Calculated properties

DFT-PBEsol gives CsK2TlF4 (space group Cm, monoclinic) a conduction-band effective mass of 0.83 m_0.

r2SCAN+D4 predicts that Ba3MgO4 (space group Pmmm, orthorhombic) (remark: doubtful) has a conduction-band effective mass of 0.62 m_0.

DFT-PBEsol predicts that Te3SeO8 (space group Pm, monoclinic) has a conduction-band effective mass of 0.90 m_0.

HLE17 gives ordered Ta0.5Nb0.5CoSi0.25Ge0.75 (space group I-42m, tetragonal) (remark: doubtful) a conduction-band effective mass of 1.32 m_0.